DFT results

v2-sregTM predicts that Mn2AsSb (space group P-6m2) has a N(E) within ~0.2 eV of EF of 0.543 states/eV per atom, a ⟨vF⟩ of 4.649 10⁵ m/s, a spin polarization ratio near the Fermi energy of -5.05 % and a maximum site-projected spin moment of 3.541 Bohr magnetons.
hybrid DFT (HSE06) predicts that the Nb5Ta6 (001) surface (space group C2/m) (6.2 Å thick layer) has a N(E) within ~0.2 eV of EF of 0.820 states/eV per atom.
HISS+SOC gives the Ga4CuPt (101) surface (space group P4/mmm) (10.1 Å thick layer) a N(E) within ~0.2 eV of EF of 0.292 states/eV per atom.
hybrid DFT (HSE06) predicts that MoHf2Si2 (space group P4/mbm) has a N(E) within ~0.2 eV of EF of 0.217 states/eV per atom.
hybrid DFT (HSE06) predicts that the CuPd2Sc3 (110) surface (space group P4/mmm) (4.6 Å thick layer) has a N(E) within ~0.2 eV of EF of 0.617 states/eV per atom.
r2SCAN+D3(BJ) gives the ZnHf5 (110) surface (space group P4/mmm) (6.7 Å thick layer) a N(E) within ~0.2 eV of EF of 1.324 states/eV per atom.
hybrid DFT (HSE06) predicts that the SnPd4Sc2Mg (11-20) surface (space group R-3m) (11.4 Å thick layer) has a N(E) within ~0.2 eV of EF of 0.363 states/eV per atom.
v2-sregTM predicts that Ti2CoGa (space group P4/mmm) has a N(E) within ~0.2 eV of EF of 1.114 states/eV per atom and a ⟨vF⟩ of 1.930 10⁵ m/s.
DFT (r2SCAN) gives the (101) surface of Mg3AuAg2 (space group P4/mmm) (9.3 Å film) a N(E) within ~0.2 eV of EF of 0.345 states/eV per atom.
HSEsol gives the Zn2AuPd6 (010) surface (space group Fmmm) (10.9 Å thick layer) a N(E) within ~0.2 eV of EF of 0.353 states/eV per atom.
DFT (r2SCAN) gives BiNbZr3 (space group C2/m) a N(E) within ~0.2 eV of EF of 0.791 states/eV per atom.
HISS gives the (100) surface of CaSc2Pd2 (space group P4/mbm) (7.8 Å film) a N(E) within ~0.2 eV of EF of 0.669 states/eV per atom.